Simulation summary

GaI2 (C2/m) | HSE06+D3(BJ) | calculated widest gap near the Fermi level: 2.242 eV | calculated gap between filled and empty levels: 2.242 eV
Mg₂Lu Laves phase | PET-OMAD-S (machine-learned potential) | elastic constant C44: 20.35 GPa | Poisson's ratio (Hill average): 0.281 | longitudinal speed of sound in a polycrystal: 3.893 km/s | transverse speed of sound in a polycrystal: 2.149 km/s | elastic Debye temperature: 247.6 K
Sc₅Ge₃ (P6₃/mcm, No. 193), niobium on the scandium site (8-fold site), 5% Nb doping | WC | density of states within about 0.4 eV of the Fermi level: 0.710 states/eV per atom
NaLiO₂ (Cm, No. 8) | TPSS (remark: doubtful: it includes the strain energy of another functional's geometry) | energy of mixing from LiO and NaO in the C2/m structure: 6.883 meV/atom
TiAgIn (C2/m) | DFT (r2SCAN) | formation energy: -0.12 eV/atom
WAl (Fd-3m) | r2SCAN+rVV10 | density of states within about 0.2 eV of the Fermi level: 0.189 states/eV per atom | mean Fermi velocity: 4.492 10⁵ m/s
MnPdGa₂ (P4/mmm, No. 123), (110) face, film thickness 3.9 Å | DFT (LDA) | net magnetic moment: 0.79 μB/atom
L12 NbRu₃ (Pm3̄m, No. 221), (311) face, film thickness 3.5 Å | hybrid DFT (HSE06) (remark: doubtful: it includes the strain energy of another functional's geometry) | surface energy: 3.10 J/m2